| Crystal | Space group | Theory | Result |
|---|---|---|---|
| Ba2InIrO6 | Fm-3m, No. 225 | DFT-r2SCAN | net magnetization 0.17 T; degree of spin polarisation at the Fermi energy -100 % |
| Na3Mn4F12 | Im-3, No. 204 | r²SCAN+U | net magnetization 0.88 T; degree of spin polarisation at the Fermi energy 100 % |
| LaMnC2 | Cc, No. 9 | DFT-r2SCAN | net magnetization 0.46 T; degree of spin polarisation at the Fermi energy 4 % |
| NpO2(SO4) | P2_1/c, No. 14 | r²SCAN+U | net magnetization 0.094 T |
| Hf3ZrN3 | I-43m | DFT-r2SCAN | net magnetization 0.060 T; degree of spin polarisation at the Fermi energy 12 % |
| VPd12Bi3 | P4/mmm, No. 123 | DFT-r2SCAN | net magnetization 0.11 T; degree of spin polarisation at the Fermi energy 23 % |
| K2Ni(SeO4)2·6H2O | P2_1/c, No. 14 | r²SCAN+U | net magnetization 0.069 T |
| K2BaCu(NO2)6 | Fmmm | DFT-r2SCAN | net magnetization 0.037 T |